According to r²SCAN+rVV10, an isolated slab with 6 metal-atom layers built from bulk P21/c HfO2 in the (-111) orientation (bare, doped with 2 Sc for Hf and 1 O vacancy per 44 Å² cell, dopants in the second cation layer) (remark: not checked against measurements) has a solution energy (taking up bixbyite Sc2O3 and giving off monoclinic HfO2) of 0.719 eV per Sc and a change in the vacuum level difference across the slab relative to the undoped slab (surface closer to the dopants minus surface farther away) of 0.03 eV.